a free-standing (110) film of 6 cation layers cut from rutile (P42/mnm) TiO2, 2×1 cell, bare, doped with 2 Ga for Ti and 1 O vacancy per 38 Å² cell, dopants in the second cation layer; r²SCAN+rVV10 (remark: not checked against measurements); mean effective coordination number (ECoN) of Ga: 4.9; mean Ga–ligand bond length: 1.907 Å; avg. Ga partial charge (Bader): 1.96 e; Ga–Ga NN distance: 3.22 Å; minimum distance between Ga and the oxygen vacancy: 2.16 Å; average change in bond vectors far from the dopants: 0.01 Å